Simulation summary

With transition-state theory on r2SCAN+rVV10, we obtain for the reaction [C2F3O2]* + Ru(EtCp)2 → EtCp* + [C2F3O2]Ru(EtCp) (Ru(EtCp)2 = bis(ethylcyclopentadienyl)ruthenium) at a full inhibitor layer of CF3COOH (bound by CF3COOH + NH2* → C2O2F3* + NH3; 3.4 per nm²) on non-crystalline Si₃N₄ with 4.3 surface NH₂ and 4.3 surface NH per square nanometer (1.16 nm² cell, gas at 10 Pa) (remark: not checked against measurements; a structure isn't fully relaxed; from a constrained structure, not a true saddle; its edge-sharing tetrahedra may be unusually reactive; one patch of a glass that a learned potential made; other bonds change too; the final products' energy is unknown; the slab has a lower form; with estimated vibrations) a log10(r_net / s⁻¹) per site at 150 °C, competing reactions neglected of -61.6, a log10(r_net / s⁻¹) per site at 250 °C, competing reactions neglected of -50.1 and a log10(r_net / s⁻¹) per site at 350 °C, competing reactions neglected of -42.3.
With transition-state theory on r2SCAN+rVV10, we obtain for the reaction [S]* + Ru(tmm)(CO)3 → [S]Ru(tmm)(CO)2* + CO (Ru(tmm)(CO)3 = tricarbonyl(trimethylenemethane)ruthenium) at a full inhibitor layer of benzenethiol (bound by PhSH → C6H5* + S* + ½ H2; 1.9 per nm²) on clean Ru(0001) (1.57 nm² cell, gas at 10 Pa) (remark: not checked against measurements; an unconfirmed saddle; with estimated vibrations) a log10(r_net / s⁻¹) per site at 150 °C, competing reactions neglected of -11.8, a log10(r_net / s⁻¹) per site at 250 °C, competing reactions neglected of -9.8 and a log10(r_net / s⁻¹) per site at 350 °C, competing reactions neglected of -8.4.
Calculations on the reaction O-H* + MoF6 → O-MoF5* + HF at a full inhibitor layer of ethanol (bound by EtOH + OH* → C2H5O* + H2O; 3.4 per nm²), less one molecule per cell, on amorphous SiO₂ surface with an OH density of 4.1 nm⁻² (1.45 nm² cell, gas at 10 Pa) with transition-state theory on rev-vdW-DF2//r2SCAN+rVV10 (remark: not checked against measurements; one patch of a glass that a learned potential made; the slab has a lower form; with estimated vibrations) yield a log10(r_net / s⁻¹) per site at 250 °C, competing reactions neglected of -5.0, a log10(r_net / s⁻¹) per site at 400 °C, competing reactions neglected of -4.1 and a log10(r_net / s⁻¹) per site at 550 °C, competing reactions neglected of -3.5.
With transition-state theory on r2SCAN+rVV10, we obtain for the reaction toluidine → C7H8N* + H* (by N-H scission; toluidine = p-toluidine) on clean W(110) (1.13 nm² cell, gas at 10 Pa) (remark: this method missed its lab check on sticking probabilities; assumes that the H is carried off; with estimated vibrations) a log10(r_net / s⁻¹) per site at 150 °C, competing reactions neglected of 3.5, a log10(r_net / s⁻¹) per site at 250 °C, competing reactions neglected of 4.3, a log10(r_net / s⁻¹) per site at 350 °C, competing reactions neglected of 4.3 and a log10(r_net / s⁻¹) per site at 450 °C, competing reactions neglected of 4.3.
Calculations on the reaction C3H7O* → C3H6 + O* + H* at a full inhibitor layer of isopropanol (bound by iPrOH + OH* → C3H7O* + H2O; 5.0 per nm²) on amorphous HfO₂ surface with an OH density of 6.7 nm⁻² (1.19 nm² cell) with transition-state theory on r2SCAN+rVV10 (remark: this method missed its lab check on layers' densities and losses; a lower path may exist; one patch of a glass that a learned potential made; the loss may only thin the layer; with estimated vibrations) yield a log10(r_net / s⁻¹) per site at 150 °C, competing reactions neglected of -8.6, a log10(r_net / s⁻¹) per site at 250 °C, competing reactions neglected of -4.5, a log10(r_net / s⁻¹) per site at 350 °C, competing reactions neglected of -1.6 and a log10(r_net / s⁻¹) per site at 450 °C, competing reactions neglected of 0.4.
With transition-state theory on rev-vdW-DF2//r2SCAN+rVV10, we obtain for the reaction [C2H5O]* + Ru(tmm)(CO)3 → [C2H5O]Ru(tmm)(CO)2* + CO (Ru(tmm)(CO)3 = tricarbonyl(trimethylenemethane)ruthenium) at a full inhibitor layer of ethanol (bound by EtOH + OH* → C2H5O* + H2O; 5.4 per nm²), less one molecule per cell, on amorphous Al2O3 with 7.2 OH per nm² (1.11 nm² cell, gas at 10 Pa) (remark: not checked against measurements; a spectator ligand has slipped on or left its metal; from a constrained structure, not a true saddle; one patch of a glass that a learned potential made; the separated products may be too high; the slab has a lower form; the true top may be higher; with estimated vibrations) a log10(r_net / s⁻¹) per site at 150 °C, competing reactions neglected of -22.1, a log10(r_net / s⁻¹) per site at 250 °C, competing reactions neglected of -18.2 and a log10(r_net / s⁻¹) per site at 350 °C, competing reactions neglected of -15.5.
With transition-state theory on r2SCAN+rVV10, we obtain for the reaction [C5H7N2]* + Ru(tmm)(CO)3 → [C5H7N2]Ru(tmm)(CO)2* + CO (Ru(tmm)(CO)3 = tricarbonyl(trimethylenemethane)ruthenium) at a full inhibitor layer of 1,3-dimethylimidazol-2-ylidene (bound by IMe → C5H7N2* + ½ H2; 3.4 per nm²) on clean Cu(111) (1.48 nm² cell, gas at 10 Pa) (remark: not checked against measurements; from a constrained structure, not a true saddle; the final products' energy is unknown; with estimated vibrations) a log10(r_net / s⁻¹) per site at 150 °C, competing reactions neglected of -43.1, a log10(r_net / s⁻¹) per site at 250 °C, competing reactions neglected of -35.0 and a log10(r_net / s⁻¹) per site at 350 °C, competing reactions neglected of -29.4.
Calculations on the reaction Mo(CO)6 → Mo(CO)5* + CO* at a full inhibitor layer of hexafluoroacetylacetone (enol) (bound by Hhfac → C5HO2F6* + ½ H2; 2.6 per nm²), less one molecule per cell, on clean Mo(110) (1.54 nm² cell, gas at 10 Pa) with transition-state theory on r2SCAN+rVV10 (remark: not checked against measurements; from a constrained structure, not a true saddle; the top may be a constrained point on the way into the layer; with estimated vibrations) yield a log10(r_net / s⁻¹) per site at 150 °C, competing reactions neglected of 4.2, a log10(r_net / s⁻¹) per site at 250 °C, competing reactions neglected of 4.1 and a log10(r_net / s⁻¹) per site at 350 °C, competing reactions neglected of 3.8.